{"compound": "La3Ru2Cu4(001) surface", "space_group": "#12", "system": "8.0 Å thick", "method": "HSE", "remark": "doubtful: it includes the strain energy of another functional's geometry", "E_surf [J m⁻²]": 0.9}
{"compound": "SrHN(001) surface", "space_group": "#63", "system": "13.6 Å thick", "method": "GGA-PBEsol", "E_surf [J m⁻²]": 0.3}
{"compound": "Rb2LiAlH6", "space_group": "#164", "method": "r²SCAN", "a-axis lattice constant [Å]": 5.873, "length of lattice vector c [Å]": 4.870}
{"compound": "Zn3Cd2HgTe6", "space_group": "#8", "method": "HSE", "mean atomic volume [Å³/atom]": 32}